compound  case  functional  remark  segregation energy from its most stable site in bulk Ir (negative if bound) [eV]
C diffusion along the coincidence interface of Ir(111) with Ti-terminated TiN(111)  matched at 16:13 surface cells, rotated by 13.9°, TiN strained by 0.8% and 0.8%  r²SCAN  this method missed its lab check; an idealized interface; metastable, as the host can rebuild around the defect  -2.23